Simulation summary

With r2SCAN, we obtain for Cu8GaGe2 (Immm) a mean atoms-in-molecules (AIM) charge on Cu of 0.01 e, a mean atoms-in-molecules (AIM) charge on Ga of 0.19 e and a mean atoms-in-molecules (AIM) charge on Ge of -0.14 e. With r2SCAN, we obtain for YScZnAl (F-43m) a λ_dip (reflectance) of 470 nm and a R_min at the reflectivity dip of 50 %. Calculations on triclinic HfSe4Br2Cl4 (P-1, triclinic) with r2SCAN+rVV10 yield a magnitude of CQ(Br) of 92.5 MHz and a maximum bromine nuclear quadrupole resonance (NQR) frequency of 52.8 MHz. Calculations on orthorhombic Mn2O(PO4)2 (Pnma, orthorhombic) with r2SCAN+U shifted to the HSE06 gap yield a computed onset–gap separation (E_onset − E_gap) of 0.16 eV, a lowest photon energy with direct absorption coefficient α_dir ≥ 10 μm⁻¹ of 3.15 eV, an optical absorption coefficient for vertical transitions at a wavelength of 589 nm of 0.22 per μm and a theoretical maximum power conversion efficiency of a 0.5 μm thick solar cell from direct absorption of 16.7 %. Calculations on monoclinic Mg2CrNb2O8 (C2/c, monoclinic) with r2SCAN+U yield a ∂Eg/∂p of -62.1 meV/GPa, a computed band gap volume deformation potential of 8.01 eV, a computed V(∂Eg^dir/∂V) of 7.70 eV, a relative change in magnetic moment per unit volumetric strain, (dM/M)/(dV/V) of 0.28 and an inverse volume compressibility of 129 GPa. With r2SCAN, we obtain for WMoCo6 (Pmm2) a V/N of 12 Å^3/atom. Calculations on orthorhombic Sc4Al3Ge (Pmm2, orthorhombic) with r2SCAN yield a mean atoms-in-molecules (AIM) charge on Sc of 1.44 e, a mean atoms-in-molecules (AIM) charge on Al of -1.13 e and a mean atoms-in-molecules (AIM) charge on Ge of -2.35 e. With r2SCAN, we obtain for tetragonal ZrCuIn2 (P4/mmm, tetragonal) a shear modulus G of 57.5 GPa, a Young's modulus of 145 GPa, a Poisson's ratio (μ) of 0.26, a density ρ of 8.23 g/cm3, an inverse volume compressibility of 102 GPa and a universal anisotropy index (5G_V/GR + KV/KR − 6) of 0.15. With r2SCAN+rVV10, we obtain for tetragonal Cd2AuGaTe4 (I-42m, tetragonal) a V/N of 32 Å^3/atom. With r2SCAN+rVV10, we obtain for trigonal Ac2SiBr2 (P-3m1, trigonal) an energy offset between the first and second valence bands of 0.00 eV. Calculations on monoclinic HgCdO2 (C2/m, monoclinic) with r2SCAN yield an energy offset between the first and second valence bands of 0.04 eV. Calculations on rhombohedral YRhGe2 (R-3m, rhombohedral) with r2SCAN yield a product of resistivity and electron mean free path along the least favourable axis of 18.2 ×10⁻¹⁶ Ω m². Calculations on the 119Sn Mössbauer parameters of cubic RhInSn (F-43m, cubic) with r2SCAN yield a Sn isomer shift δ (vs. CaSnO3 or SnO2) of 1.71 mm/s and a quadrupolar splitting for Sn of 0.00 mm/s. With r2SCAN, we obtain for trigonal Pd7Cu2 (P-31m, trigonal) a width of the hyperbolic region of 0.00 eV and a mean interband ε″ (800–2500 nm) of 41. With r2SCAN+rVV10 shifted to the HSE06 gap, we obtain for triclinic CsPb2NpCl8 (P-1, triclinic) a lowest photon energy with direct absorption coefficient α_dir ≥ 1 μm⁻¹ of 3.01 eV, a computed onset–gap separation (E_onset − E_gap) of 0.15 eV, a lowest photon energy with direct absorption coefficient α_dir ≥ 10 μm⁻¹ of 5.63 eV, an optical absorption coefficient for vertical transitions at a wavelength of 589 nm of 0.00 per μm and a theoretical maximum power conversion efficiency of a 0.5 μm thick solar cell from direct absorption of 4.2 %. Calculations on rhombohedral KBO2 (R-3c, rhombohedral) with HSE06 yield a computed band gap of 6.0 eV.